We ran HSE06 on N on O's site with added H near the interface of amorphous Al2O3 on β-Ga2O3(-201) (3.3 Å into β-Ga2O3 from interface 1) (remark: one site in one model; not checked against measurements) and found that its binding energy (positive if bound) relative to interstitial H 4.3 Å into the β-Ga2O3 (Fermi level at mid-gap of β-Ga2O3) is 1.32 eV and its binding energy (positive if bound) relative to interstitial H 4.3 Å into the β-Ga2O3 (Fermi level at the CBM of β-Ga2O3) is 2.00 eV.